Q: What does HSE06 give for the Ga_As substitutional defect near the HfO2/GaAs(110) interface (3.1 Å deep in GaAs, measured from interface 1 (upper (110) face of GaAs against HfO2), 4 Ga neighbours) (remark: one site in one model; a metastable level; includes a wider rearrangement of the stack; not converged with the cell's size; this method missed its lab check)?
A: The energy of the +2/+1 transition level relative to the valence-band edge of GaAs is 0.24 eV, the thermodynamic transition level (+2/+1), energy below the conduction band edge of GaAs is 1.01 eV, the +2/+1 trap level above the valence band edge of amorphous HfO2 is 3.69 eV and the trap level (+2/+1) below EC of a-HfO2 is 1.86 eV.

Task: estimate the HISS result for an As dangling bond (backed by two Ga and one As) with added F near the interface of Al2O3 on As-terminated GaAs(001) (1.2 Å inside GaAs from interface 2, where its bottom As-terminated (001) surface meets Al2O3) (remark: one site in one model; a metastable level in HSE06; a lower structure may be missing; the passivant doesn't stay bonded at the defect; the defect moves or rebonds away from this site; the same calculation in HSE06 missed its lab check).
Answer: energy of the 0/-1 transition level relative to the valence-band edge of GaAs 0.78 eV

Q: What does TASK give for an H interstitial near the interface of fully strained In0.5Ga0.5P on GaAs(001) (in GaAs, 0.4 Å from interface 1, +1 charge state attached to 1 P, -1 charge state attached to 1 Ga) (remark: one site in one model; a metastable level in HSE06; its depth differs with its charge; the same calculation in HSE06 missed its lab check)?
A: The energy of the 0/-1 transition level relative to the valence-band edge of GaAs is 0.35 eV.